At the r²SCAN+D4 level, C<sub>5</sub>H<sub>4</sub>O<sub>2</sub>S<sub>2</sub> in P-1, no. 2 shows a formation energy of -0.24 eV/atom.
At the DFT-r2SCAN level, Ba2Sr2Mn2Fe2O9 in P4/mmm shows a formation energy of -2.38 eV/atom.
At the DFT-r2SCAN level, MgOs<sub>2</sub>O<sub>6</sub> in P312, no. 149 shows a formation energy of -1.53 eV/atom.
According to r²SCAN+rVV10, CsMoCl<sub>3</sub> in P-6m2, no. 187 has a formation energy of -1.48 eV/atom.
According to DFT-r2SCAN, NaLiTe in F-43m, no. 216 has a formation energy of -1.06 eV/atom.
At the DFT-r2SCAN level, Y<sub>2</sub>MgB<sub>4</sub>O<sub>10</sub> in P2<sub>1</sub>/c, no. 14 shows a formation energy of -3.12 eV/atom.
At the r²SCAN+rVV10 level, Li<sub>2</sub>PrZnSb<sub>2</sub> in P3m1, no. 156 shows a formation energy of -0.76 eV/atom.
At the r²SCAN+U level, NaMg3CrO5 in C2/m shows a formation energy of -2.70 eV/atom.
According to r²SCAN+U, Cs<sub>2</sub>Ag<sub>2</sub>Cr<sub>3</sub>O<sub>11</sub> in P1, no. 1 has a formation energy of -1.58 eV/atom.
According to DFT-r2SCAN, NdMg<sub>3</sub>Pt<sub>3</sub>In<sub>2</sub> in Amm2, no. 38 has a formation energy of -0.77 eV/atom.
According to r²SCAN+rVV10, Ba<sub>2</sub>AgO<sub>2</sub>Cl in P-6m2, no. 187 has a formation energy of -2.27 eV/atom.
At the DFT-HSE06 level, CsInHfF<sub>6</sub> in P3m1, no. 156 shows a formation energy of -3.26 eV/atom.
According to DFT-r2SCAN, K<sub>2</sub>NiCr<sub>9</sub>S<sub>16</sub> in P-1, no. 2 has a formation energy of -1.08 eV/atom.
According to r²SCAN+rVV10, GeVO<sub>4</sub> in I4<sub>1</sub>md, no. 109 has a formation energy of -2.29 eV/atom.
According to HSEsol, KHfO<sub>2</sub>F in P4/mmm, no. 123 has a formation energy of -3.21 eV/atom.
At the DFT-r2SCAN level, Cs<sub>3</sub>TiF<sub>7</sub> in P4/mbm, no. 127 shows a formation energy of -3.43 eV/atom.